DFT results

Mo2WPd3AlGe2 [Pm]
functional: r²SCAN
N(E) within ~0.2 eV of E_F: 0.715 states/eV per atom